Calculated properties

Q: What does PBEsol give for a (101)-oriented surface of tetragonal HgGa2Po4 (I-42m) (slab thickness = 16.5 Å)?
A: The CBM depth below vacuum is 4.29 eV.

Q: What does r2SCAN give for a neutral Ir-on-Al antisite (Ir(Al)) in trigonal Y3IrAl3SnGe (P3) (27-atom simulation cell, with respect to the elemental phases)?
A: The formation energy E_f is 0.20 eV.

Task: estimate the PBEsol result for a (010)-oriented surface of orthorhombic intermetallic Ca2LaIr (Pnma) (slab thickness = 9.6 Å).
Answer: DOS within ~0.2 eV of E_F 0.989 states/eV per atom

Q: What does r2SCAN give for a (11-20)-oriented surface of rhombohedral intermetallic Ag2Cu2In (R-3m) (slab thickness = 10.1 Å)?
A: The workfunction is 4.15 eV.

Task: estimate the HSE06 result for a (100)-oriented surface of monoclinic intermetallic Au5Cu2 (C2/c) (slab thickness = 12.6 Å).
Answer: theoretical E_g 0.00 eV

Q: What does r²SCAN+SOC give for the (10-10) surface of Hf6GaBi2 (P-62m) (13.1 Å film)?
A: The DOS within ~0.2 eV of E_F is 0.843 states/eV per atom.

Task: estimate the PET-OMAD-S (machine-learned potential) result for a neutral missing Pb atom (V(Pb)) (site 2 of 4) in orthorhombic Pb7HgTe8 (lead mercury telluride) (Pmmm) (32-atom simulation cell, with respect to the elemental phases).
Answer: formation energy E_f 1.67 eV

Task: estimate the PBEsol result for a (001) film of MoCoGe (molybdenum cobalt germanide) (approximately 14 Å thick, indexed in the ordered unit cell, with Zr on the outermost Mo sites).
Answer: mean nearest-neighbour distance 2.412 Å, thickness t measured between outermost atomic centres 13.04 Å and d_NN between a substituted site and the rest of the film 2.640 Å

Q: What does PET-OMat-S (machine-learned potential) give for orthorhombic FeCo4Si3 (iron cobalt silicide) (Cmmm)?
A: The volume per atom is 10.7 Å³ per atom.

Q: What does r2SCAN give for Si on the As site (Si(As)) in orthorhombic Zr3CAs (Cmcm) (1 of 6 replaced)?
A: The DOS within ~0.4 eV of E_F is 0.426 states/eV per atom.

Q: What does r2SCAN give for a neutral Cd vacancy (next to 1 S and 3 Te) in Mg3Cd3S4Te2 (P3m1) (48-atom cell, from the pure elements) (remark: doubtful)?
A: The formation energy E_f is 2.12 eV.

Task: estimate the HSE12s result for orthorhombic La2Ir5B4 (lanthanum iridium boride) (Fmmm).
Answer: DOS within ~0.4 eV of E_F 0.217 states/eV per atom

Task: estimate the LDA result for a sheet of monoclinic TiHfTaSe6 (titanium hafnium tantalum selenide) (Cm) (2L).
Answer: DOS within ~0.2 eV of E_F 0.439 states/eV per atom

Q: What does BEEF-vdW give for Ge on the Bi site (Ge(Bi)) (14-fold site) in tetragonal Sr8Bi4OF2 (I4/mmm) (1 of 8 replaced) (remark: doubtful: it includes the strain energy of another functional's geometry)?
A: The substitution energy is 1.64 eV.

Q: What does HSE06 give for Mg on the Ni site (Mg(Ni)) in epsilon-FeSi-type nickel monosilicide (1 of 16 replaced)?
A: The DOS within ~0.4 eV of E_F is 0.285 states/eV per atom.

Task: estimate the TM result for a sheet of triclinic AlIn2Se3 (aluminum indium selenide) (P1) (2L).
Answer: theoretical minimum direct band gap 1.835 eV

Q: What does SevenNet-l3i5 (machine-learned potential) give for orthorhombic In4AlGaP2Bi4 (C222)?
A: The ΔE_f is -0.01 eV atom⁻¹.

Task: estimate the r2SCAN result for As on the O site (As(O)) in cubic iridium oxide (IrO2) (Pa-3) (1 of 16 replaced).
Answer: DOS within ~0.4 eV of E_F 0.589 states/eV per atom

Task: estimate the HSE06 result for monoclinic InCuHfSe3 (indium copper hafnium selenide) (P2_1/m).
Answer: theoretical E_g 0.94 eV

Q: What does rVV10 give for monoclinic HfSn3S5Se3 (Pm)?
A: The arithmetic mean of the Voigt and Reuss shear moduli is 18.12 GPa, the Hill-averaged Young's modulus is 46.20 GPa and the Hill-averaged Poisson ratio is 0.275.

Task: estimate the HSE06 result for a (100)-oriented surface of tetragonal intermetallic HfTi2Ga2 (P4/mbm) (slab thickness = 10.8 Å) (remark: doubtful: it includes the strain energy of another functional's geometry).
Answer: surface energy γ 2.18 J m-2

Task: estimate the HSE06 result for Si on the In site (Si(In)) (site 3 of 7) in monoclinic In7NP6 (Cm) (1 of 21 replaced).
Answer: theoretical HOMO-LUMO energy gap ΔE_HL 0.000 eV

Task: estimate the r2SCAN result for P substituting for O (next to 2 Ti) in Ruddlesden-Popper Sr2TiO4 (I4/mmm) (1 in 20).
Answer: total spin moment m_s of the cell 1 Bohr magnetons and largest atomic spin magnetic moment 0.318 Bohr magnetons

Q: What does optB86b-vdW give for a (110)-oriented surface of tetragonal intermetallic Rh8Cu (I4/mmm) (slab thickness = 11.3 Å)?
A: The workfunction is 5.33 eV.